| Crystal | Space group | Case | Theory | Remark | Result |
|---|---|---|---|---|---|
| Re-Au-Ga compound Re<sub>2</sub>AuGa | P4/mmm | - | optB88-vdW | - | density of states within about 0.2 eV of the Fermi level 0.785 states/eV per atom; mean Fermi velocity 4.592 10⁵ m/s |
| hafnium zirconium titanium nitride (HfZr<sub>2</sub>TiN<sub>4</sub>) | C2/m | +2% uniaxial strain along [001] | rev-vdW-DF2 | - | density of states within about 0.2 eV of the Fermi level 0.382 states/eV per atom |
| In-Sn compound In<sub>5</sub>Sn | C2/m | +1.5% biaxial strain in the (010) plane | LAK | - | density of states within about 0.2 eV of the Fermi level 0.467 states/eV per atom |
| K-Y-Ag compound KYAg<sub>8</sub> | C2/m | - | r²SCAN | - | density of states within about 0.2 eV of the Fermi level 0.308 states/eV per atom |
| NaCl-type scandium monobismuthide | - | - | r²SCAN | - | density of states within about 0.2 eV of the Fermi level 0.154 states/eV per atom; mean Fermi velocity 6.259 10⁵ m/s |
| ruthenium nickel silicide (Ru<sub>3</sub>NiSi<sub>4</sub>) | Pm | -3.6% biaxial strain in the (100) plane, other dimensions held | r²SCAN+rVV10 | - | density of states within about 0.2 eV of the Fermi level 0.336 states/eV per atom |
| cobalt tin hydride (CoSnH<sub>3</sub>) | Cmcm | at 4 GPa | rVV10 | - | density of states within about 0.2 eV of the Fermi level 0.386 states/eV per atom |
| nickel cobalt oxide (NiCoO<sub>2</sub>) | R-3m | - | r²SCAN | doubtful | density of states within about 0.2 eV of the Fermi level 0.235 states/eV per atom |
| titanium disilicide (TiSi<sub>2</sub>) | Fm-3m | - | AM05 | - | density of states within about 0.2 eV of the Fermi level 1.073 states/eV per atom; mean Fermi velocity 3.362 10⁵ m/s; spin polarisation near the Fermi level 7.71 %; largest spin moment on one atom 0.121 μB |
| titanium niobium oxide (TiNbO<sub>4</sub>) | I-4m2 | on the lattice of NbWO4 | DFT-LDA | - | density of states within about 0.2 eV of the Fermi level 0.476 states/eV per atom |
| yttrium aluminum nitride (Y<sub>3</sub>AlN<sub>4</sub>) | R-3m | on the lattice of Sc3AlN4 | GGA-PBEsol | doubtful | density of states within about 0.2 eV of the Fermi level 0.027 states/eV per atom |
| AlAs<sub>2</sub>Ga<sub>3</sub>N<sub>2</sub> | Cmm2 | -1% biaxial strain in the (001) plane | GGA-PBEsol | - | density of states within about 0.2 eV of the Fermi level 0.151 states/eV per atom; energy relative to the unstrained cell 1.337 meV/atom; mean in-plane stress, positive in tension -1.321 GPa |
| Au-Ga compound AuGa<sub>2</sub> | P-3m1 | - | GGA-PBEsol | - | density of states within about 0.2 eV of the Fermi level 0.314 states/eV per atom; shear modulus (Hill average) 26.50 GPa; Young's modulus (Hill average) 71.71 GPa; elastic constant C11 89.33 GPa; elastic constant C12 58.62 GPa; elastic constant C13 81.56 GPa |
| Fe-Co-Ni compound Fe<sub>3</sub>Co<sub>2</sub>Ni | Cmmm | +0.75% biaxial strain in the (010) plane | GGA-PBE | - | density of states within about 0.2 eV of the Fermi level 1.001 states/eV per atom; spin polarisation near the Fermi level -71.86 %; largest spin moment on one atom 2.759 μB; energy relative to the unstrained cell 1.060 meV/atom; mean in-plane stress, positive in tension 2.201 GPa |
| CHfSiSn | Pmm2 | - | revTPSS | - | density of states within about 0.2 eV of the Fermi level 0.717 states/eV per atom |
| PbSi | Fm-3m | - | GGA-PBE | - | density of states within about 0.2 eV of the Fermi level 0.592 states/eV per atom; mean Fermi velocity 13.18 10⁵ m/s; energy relative to the I-4m2 structure -20.37 meV/atom |
| CrCTe | Pmn21 | +2% biaxial strain in the (010) plane, other dimensions held | DFT-LDA | - | density of states within about 0.2 eV of the Fermi level 0.330 states/eV per atom; spin polarisation near the Fermi level 72.55 %; largest spin moment on one atom 2.612 μB |
| strontium nickel germanide (SrNi<sub>2</sub>Ge<sub>2</sub>) | I4/mmm | on the lattice of LaNi2Ge2 | WC | - | density of states within about 0.2 eV of the Fermi level 0.633 states/eV per atom |
| bismuth niobium oxide (BiNbO<sub>2</sub>) | R-3m | - | GGA-PBEsol | - | density of states within about 0.2 eV of the Fermi level 0.767 states/eV per atom; mean Fermi velocity 3.444 10⁵ m/s |
| ThNi2Ge2 | I4/mmm | +0.75% biaxial strain in the (001) plane | r²SCAN | - | density of states within about 0.2 eV of the Fermi level 0.525 states/eV per atom; energy relative to the unstrained cell 1.437 meV/atom; mean in-plane stress, positive in tension 1.733 GPa |
| Pb2TiMoO6 | No. 225 | - | r²SCAN | - | density of states within about 0.2 eV of the Fermi level 0.287 states/eV per atom |
| manganese iron silicide (Mn<sub>3</sub>FeSi<sub>4</sub>) | R3 | +4.5% shear strain between [1-100] and [0001] | GGA-PBEsol | - | density of states within about 0.2 eV of the Fermi level 0.778 states/eV per atom; spin polarisation near the Fermi level -35.77 %; largest spin moment on one atom 0.899 μB; energy relative to the unstrained cell 9.832 meV/atom; shear stress 6.312 GPa |
| NiGe | Pnma | on the lattice of NiSi | GGA-PBEsol | - | density of states within about 0.2 eV of the Fermi level 0.231 states/eV per atom |
| GeNa<sub>2</sub>O<sub>4</sub>Pt | P-3m1 | on the lattice of Na2NiGeO4 | GGA-PBE | - | density of states within about 0.2 eV of the Fermi level 0.442 states/eV per atom |